Computed values

Formula & Theory & Remark & Thermochemical threshold at 0 K [eV] \\
\hline
the gas-phase dissociative electron attachment e⁻ + GaClI → GaCl + I⁻ & CCSD(T)//ωB97X-D3(BJ) & not checked against measurements & -2.14 \\